Crystal	System	Theory	Remark	NQCC C_Q for ¹⁷O [MHz]
amorphous InGaZnO4 (cooled at 270 K/ps)	O atom (bonded to 2 In and 2 Ga; 3.15 Å from the defect) at interstitial H (charge -1; as a hydroxyl; nearest metals Zn at 2.6 Å, In at 2.6 Å, In at 2.7 Å, Ga at 3.0 Å and In at 3.4 Å)	HSE06 on r²SCAN geometries	such values missed their lab check; a learned potential made the glass; metals trap two of the electrons, and in HSE06 such forms are almost never as stable as charge +1	3.33